Computed values

Task: estimate the MS-B86bl result for monoclinic BaSbAs2 (space group C2/m).
Answer: calculated energy band gap 0.00 eV